First-principles data

| compound | system | theory | remark | result |
|---|---|---|---|---|
| pristine AlN(11-20) | reaction C3H8(g) → CH(CH3)2* + H* (dissociative adsorption; CH(CH3)2 goes to the Al atom and H to the N atom) at two bonded surface atoms (bare Al and bare N), 1.07 nm² cell | r²SCAN+rVV10 | - | post-reaction bond distance R(C-Al) of the newly formed bond 1.99 angstrom; post-reaction bond distance R(H-N) of the newly formed bond 1.02 angstrom |
| fluorinated α-Al<sub>2</sub>O<sub>3</sub>(0001) with 10.2 F/nm² | ligand transfer F* + Al(C2H5)3 → C2H5* + AlF(C2H5)2, which hands C2H5 to a top Al atom (originally bonded to 2 O and 2 F), 1.37 nm² cell | r²SCAN+rVV10 | the starting site has a lower form | equilibrium length of the newly formed C-Al bond in the optimized product structure 1.92 angstrom |